First-principles data

Q: What does PBEsol+D3(BJ) give for a (110) film of CdTe (about 9 Å thick, with S for the outermost Te)?
A: The ionization energy is 5.52 eV.

Q: What does r2SCAN give for the TaAl(11-20) surface in #187 (5.9 Å film) (remark: doubtful: it includes the strain energy of another functional's geometry)?
A: The surface energy is 2.17 J/m2.

Q: What does PBEsol give for the (11-20) surface of LiRh in P-6m2 (6.6 Å film)?
A: The surface energy is 1.76 J/m2.

Q: What does PBEsol give for Cu at the Zn position (CuZn) (site 1 of 3) in CdZn3O4 in #6 (1 in 12)?
A: The net spin moment of the cell is 1.074 μB and the largest spin moment on one atom is 0.573 μB.

Task: estimate the PBE result for a slab model of the (110) surface of TiNiGe2 (about 10 Å thick (on the ordered crystal's own axes), with Pt for the outermost Ni).
Answer: density of states within about 0.2 eV of the Fermi level 0.644 states/eV per atom

Task: estimate the LDA result for In2GaP3 in P3m1.
Answer: computed widest gap near the Fermi level 0.610 eV and computed gap between filled and empty levels 0.610 eV

Task: estimate the PBEsol result for tetragonal CsO2.
Answer: density of states within about 0.2 eV of the Fermi level 2.098 states/eV per atom and mean Fermi velocity 0.981 10⁵ m/s

Q: What does AM05 give for a neutral native Ta interstitial (Ta_i) in La2TaNbO8 in #3 (24-atom cell) (remark: doubtful: the moment doesn't fit the electron count, so bands are partly filled on this k-mesh)?
A: The net spin moment of the cell is 0.824 μB and the largest spin moment on one atom is 0.303 μB.